First-principles data

| Crystal | Symmetry | Case | Theory | Remark | Result |
|---|---|---|---|---|---|
| La2Pd3O9 | I23 | - | DFT-r2SCAN | - | total magnetic moment per atom 0.00 μB per atom |
| cubic BaZrO$_{3}$ | - | (211) surface | DFT-r2SCAN | - | surface energy γ 1.42 J m⁻² |
| Ti$_{3}$W$_{10}$C$_{13}$ | P-6, #174 | - | DFT-r2SCAN | - | K$_{0}$ 346 GPa |
| Al$_{3}$(CN$_{2}$)$_{3}$N | R3, #146 | (10-11) surface | DFT-r2SCAN | may be polar | surface energy γ 0.72 J m⁻² |
| IrPt$_{6}$CuSi$_{4}$ | P-43m, #215 | - | OFR2 | - | formation energy -0.62 eV/atom |
| Hf$_{2}$V$_{2}$WO$_{12}$ | Pbcn, #60 | - | DFT-HSE06 | - | calculated smallest direct band-gap energy E$_{g}$,dir 4.73 eV |
| Zn$_{2}$CoTa$_{2}$O$_{8}$ | C2/c, #15 | - | r2SCAN+U | the magnetic order is undecided | max. atomic moment 2.63 μ_B; magnetisation μ$_{0M}$ 0.24 T; energy gain of the FM state over the most stable alternative spin configuration 0.0 meV per magnetic atom |
| RbNaSr$_{2}$Ru$_{6}$As$_{6}$ | P4mm, #99 | - | r2SCAN+rVV10 | - | density 6.67 g/cc; ΔE vs. competing phases 14 meV/atom; cohesive energy per atom 4.66 eV/atom; density of states at the Fermi level 0.34 per eV per atom |
| NiTe$_{3}$ | P-3m1, #164 | (02-21) surface, treated as non-magnetic | r2SCAN+rVV10 | - | work function 5.02 eV |
| CaNiVO$_{5}$ | P-1, #2 | - | r2SCAN+U | - | total magnetic moment per atom 0.00 μB per atom |
| La$_{2}$CuSiI | P6$_{3}$/mmc, #194 | - | DFT-r2SCAN | - | formation energy -1.01 eV/atom |
| HfTaSe$_{4}$ | P2/m, #10 | - | r2SCAN+rVV10 | - | formation energy -1.22 eV/atom |
| ZnBe$_{2}$O$_{3}$ | Cmc2$_{1}$, #36 | - | DFT-r2SCAN | - | volume per atom 8.2 Å3/atom |
| Li$_{2}$MgHf$_{2}$N$_{4}$ | Pm, #6 | - | DFT-r2SCAN | - | calculated band gap E$_{g}$ 2.30 eV |
| CaLu2HfSe6 | C2 | - | DFT-r2SCAN | - | K$_{0}$ 47 GPa |
| CaMg(CO$_{3}$)$_{2}$ | P-4n2, #118 | - | DFT-r2SCAN | - | calculated band gap E$_{g}$ 5.07 eV |
| BiRu$_{2}$O$_{6}$ | P-31m, #162 | - | DFT-r2SCAN | - | formation energy -1.17 eV/atom |
| NbSi | Pnma, #62 | - | DFT-r2SCAN | - | shear modulus G 103 GPa; elastic modulus 262 GPa |
| BaSrMg$_{2}$Ta$_{2}$N$_{6}$ | Pmmn, #59 | - | DFT-PBEsol | - | volume per atom 14.3 Å3/atom |
| Y$_{3}$Co$_{8}$Ge | P6$_{3}$/mmc, #194 | - | DFT-r2SCAN | - | max. atomic moment 1.87 μ_B; magnetisation μ$_{0M}$ 0.66 T; magnitude of the spin polarisation P at the Fermi energy 52 %; energy gain of the FM state over the most stable alternative spin configuration 37 meV per magnetic atom |
| Ge$_{3}$SiO$_{8}$ | P3$_{1}$21, #152 | - | DFT-r2SCAN | - | self-trapped hole level depth 2.08 eV; hole self-trapping energy 0.80 eV |
| Fe2Ge | P-3m1 | - | DFT-r2SCAN | - | max. atomic moment 2.64 μ_B; magnetisation μ$_{0M}$ 1.59 T; magnitude of the spin polarisation P at the Fermi energy 35 %; energy gain of the FM state over the most stable alternative spin configuration 41 meV per magnetic atom |
| Zr$_{3}$C$_{2}$Bi$_{2}$ | R-3m, #166 | - | DFT-r2SCAN | - | density 8.34 g/cc; ΔE vs. competing phases -32 meV/atom; cohesive energy per atom 6.04 eV/atom; density of states at the Fermi level 0.22 per eV per atom |
| Ta7Al | Im-3m | - | DFT-PBEsol | - | total magnetic moment per atom 0.00 μB per atom |